Calculated properties

| formula | space group | case | functional | remark | result |
|---|---|---|---|---|---|
| NbBr4 | C2/m | at a temperature of 600 K | r²SCAN+rVV10 | - | lattice thermal conductivity along the a axis 0.35 W/(m K); b-axis lattice thermal conductivity 2.0 W/(m K); κph ∥ c 0.35 W/(m K) |
| NiIrTeO6 | P-31c | at a temperature of 300 K | r²SCAN+U | - | lattice thermal conductivity along the a axis 11 W/(m K); b-axis lattice thermal conductivity 11 W/(m K); κph ∥ c 6.8 W/(m K) |
| Mg14ZnCoO16 | P4/mmm | at 300 K | r²SCAN+U | - | lattice component of thermal conductivity (κl) 27 W/(m K); κL (isotopically pure) 28 W/(m K); κL at 100 nm grain size 12 W/(m K); lattice thermal diffusivity 8.0 mm²/s; CV per unit volume 3.32 MJ/(m³ K); anharmonic linewidth/frequency (heat-capacity-weighted, %) 0.94 |
| columbite-type MgV2O6 | - | at a temperature of 300 K | r2SCAN | - | lattice thermal conductivity along the a axis 4.4 W/(m K); b-axis lattice thermal conductivity 3.7 W/(m K); κph ∥ c 7.1 W/(m K) |
| CaCoP2O7 | P-1 | at a temperature of 600 K | r²SCAN+U | - | lattice component of thermal conductivity (κl) 1.5 W/(m K); κL (isotopically pure) 1.5 W/(m K); κL at 100 nm grain size 1.4 W/(m K); lattice thermal diffusivity 0.47 mm²/s; CV per unit volume 3.13 MJ/(m³ K); anharmonic linewidth/frequency (heat-capacity-weighted, %) 7.1 |
| α-TeO2 | - | at a temperature of 600 K | r2SCAN | - | lattice thermal conductivity along the a axis 1.8 W/(m K); b-axis lattice thermal conductivity 1.8 W/(m K); κph ∥ c 1.9 W/(m K) |
| Tb2OS2 | P21/c | at a temperature of 300 K | r2SCAN | - | lattice thermal conductivity along the a axis 3.4 W/(m K); b-axis lattice thermal conductivity 4.3 W/(m K); κph ∥ c 3.6 W/(m K) |
| BaGeN2 | Cmce | at a temperature of 300 K | r2SCAN | - | lattice component of thermal conductivity (κl) 3.4 W/(m K); κL (isotopically pure) 3.4 W/(m K); κL at 100 nm grain size 2.7 W/(m K); lattice thermal diffusivity 1.7 mm²/s; CV per unit volume 1.96 MJ/(m³ K); anharmonic linewidth/frequency (heat-capacity-weighted, %) 2.3 |
| Ba5Te4Se | Immm | at a temperature of 300 K | r²SCAN+rVV10 | - | lattice component of thermal conductivity (κl) 4.5 W/(m K); κL (isotopically pure) 4.5 W/(m K); κL at 100 nm grain size 3.2 W/(m K); lattice thermal diffusivity 4.6 mm²/s; CV per unit volume 0.98 MJ/(m³ K); anharmonic linewidth/frequency (heat-capacity-weighted, %) 1.2 |
| CaPtGeO6 | P-31c | at a temperature of 300 K | r2SCAN | - | lattice component of thermal conductivity (κl) 9.6 W/(m K); κL (isotopically pure) 9.7 W/(m K); κL at 100 nm grain size 6.3 W/(m K); lattice thermal diffusivity 3.8 mm²/s; CV per unit volume 2.49 MJ/(m³ K); anharmonic linewidth/frequency (heat-capacity-weighted, %) 1.3 |
| ZnBeS2 | Pna21 | at 300 K | r2SCAN | - | lattice thermal conductivity along the a axis 18 W/(m K); b-axis lattice thermal conductivity 18 W/(m K); κph ∥ c 20 W/(m K) |
| tsumoite (BiTe) | - | at a temperature of 300 K | r²SCAN+rVV10 | metallic, and in good metals electrons carry most of the heat; the lattice part leaves out scattering by electrons, so may be too high | lattice thermal conductivity along the a axis 1.8 W/(m K); b-axis lattice thermal conductivity 1.8 W/(m K); κph ∥ c 0.48 W/(m K) |